First-principles data

C on O's site with added H near the interface of amorphous Al2O3 on β-Ga2O3(-201), 3.4 Å on the β-Ga2O3 side of interface 1 | r²SCAN (remark: one site in one model; includes a wider rearrangement of the stack; an unsure charge correction; its depth differs with its charge; not checked against measurements) | binding energy (positive if bound) relative to interstitial H 4.3 Å into the β-Ga2O3 (Fermi level at mid-gap of β-Ga2O3): -0.29 eV